formula, functional, remark, result
"hexagonal MoTe2(0001) on top of cubic BeS(111)A, coincidence cell 2", r2SCAN+rVV10, -, work of interfacial separation 0.391 J m-2; shortest nearest-neighbour distance across the interface 3.03 Å; interfacial dipole -0.582 eV
"fcc Pt(100) on top of C15 HfMo2(100), coincidence cell 2", r2SCAN+rVV10, -, work of interfacial separation 6.25 J m-2; shortest nearest-neighbour distance across the interface 2.61 Å; work function difference (film minus the substrate) 2.17 eV
P4/mmm MnPt(001) on Fmmm Rb2P3(011), r2SCAN+rVV10, this method failed a lab check: work of separation, work of interfacial separation 1.67 J m-2
Pca21 PtGeSe(010) on C2/m Ga2O3(100), r2SCAN+rVV10, -, work of interfacial separation 0.418 J m-2; shortest nearest-neighbour distance across the interface 2.86 Å; interfacial dipole -0.407 eV
triclinic CaGe2O5(100) on top of tetragonal ZrO2(101), r2SCAN+rVV10, -, work of interfacial separation 1.25 J m-2; shortest nearest-neighbour distance across the interface 2.07 Å; interfacial dipole -0.496 eV
cubic Pd3Sn(111) on top of rhombohedral ZnPtF6(01-12), r2SCAN+rVV10, this method failed a lab check: work of separation, work of interfacial separation 0.574 J m-2
orthorhombic BaSiO3(001) on top of cubic CaS(100), r2SCAN+rVV10, -, work of interfacial separation 0.615 J m-2; shortest nearest-neighbour distance across the interface 2.34 Å; interfacial dipole -1.19 eV
cubic ScF3(110) on top of tetragonal CuInSe2(110), r2SCAN+rVV10, -, work of interfacial separation 0.818 J m-2; shortest nearest-neighbour distance across the interface 2.18 Å; interfacial dipole 1.56 eV
tetragonal TaAs(103) on top of rhombohedral ZnTiO3(10-14), r2SCAN+rVV10, this method failed a lab check: work of separation, work of interfacial separation 1.17 J m-2
cubic TaC(100) on top of rhombohedral MgPdF6(21-3-2), r2SCAN+rVV10, this method failed a lab check: work of separation, work of interfacial separation 3.11 J m-2
P3121 Se(10-10) on Fm-3m SrO(100), r2SCAN+rVV10, -, work of interfacial separation 0.443 J m-2; shortest nearest-neighbour distance across the interface 1.94 Å; interfacial dipole 1.31 eV
rock-salt NaI(110) on top of monoclinic Ga2O3(100), r2SCAN+rVV10, -, work of interfacial separation 0.294 J m-2; shortest nearest-neighbour distance across the interface 2.62 Å; interfacial dipole 0.0724 eV
orthorhombic Cu2SnTe3(101) on top of orthorhombic Ca3SiO(110), r2SCAN+rVV10, this method failed a lab check: work of separation, work of interfacial separation 1.44 J m-2
I4/mmm Na4OI2(001) on F-43m InP(110), r2SCAN+rVV10, -, work of interfacial separation 0.194 J m-2; shortest nearest-neighbour distance across the interface 3.28 Å; interfacial dipole -0.472 eV
cubic PtSn2(110) on top of tetragonal Zr3GeO8(101), r2SCAN+rVV10, this method failed a lab check: work of separation, work of interfacial separation 0.794 J m-2
cubic CaSe(100) on top of orthorhombic La4O4Se3(100), r2SCAN+rVV10, -, work of interfacial separation 0.720 J m-2; shortest nearest-neighbour distance across the interface 2.37 Å; interfacial dipole 0.431 eV
CsCl-type SmRh(100) on top of orthorhombic PdS2(001), r2SCAN+rVV10, this method failed a lab check: work of separation, work of interfacial separation 2.01 J m-2
P63/mmc Zn(0001) on R-3m KNdS2(10-14), r2SCAN+rVV10, this method failed a lab check: work of separation, work of interfacial separation 0.716 J m-2
cubic Lu2Ti2O7(110) on top of cubic Y2Ti2O7(110), r2SCAN+rVV10, -, work of interfacial separation 2.70 J m-2; shortest nearest-neighbour distance across the interface 1.93 Å; interfacial dipole 0.278 eV
hexagonal PdTe(10-10) on top of cubic RuSi(110), r2SCAN+rVV10, this method failed a lab check: work of separation, work of interfacial separation 2.09 J m-2
fcc Au(111) on top of orthorhombic InS(010), r2SCAN+rVV10, this method failed a lab check: work of separation, work of interfacial separation 1.18 J m-2
"marcasite-type CuSe2(010) on top of tetragonal RbAgO(110), coincidence cell 3", r2SCAN+rVV10, this method failed a lab check: work of separation, work of interfacial separation 0.359 J m-2
tetragonal ZnSnP2(110) on top of cubic BaSnO3(110), r2SCAN+rVV10, -, work of interfacial separation 1.50 J m-2; shortest nearest-neighbour distance across the interface 2.14 Å; interfacial dipole 0.684 eV
I4/mmm TaNi2(001) on P-43m Cu3VSe4(110), r2SCAN+rVV10, this method failed a lab check: work of separation, work of interfacial separation 2.22 J m-2